Simulation summary

Q: What does DFT-r2SCAN give for a Ga atom (bonded to 4 O; 3.51 Å from the defect) at an O vacancy (charge 0; the missing O was bonded to 2 Ga and 1 Zn; nearest metals Zn at 1.3 Å, Ga at 1.6 Å, Ga at 1.7 Å, Ga at 3.5 Å and In at 3.8 Å) in InGaZnO4 (amorphous, low density, 4.75 g/cm³) (remark: not checked against measurements; a learned potential made the glass; with the core hole its sign may differ)?
A: The initial-state gallium 1s core-electron binding energy minus its mean value in the film without defects is 0.08 eV and the initial-state gallium 1s core-electron binding energy minus that of the same atom without the defect is 0.08 eV.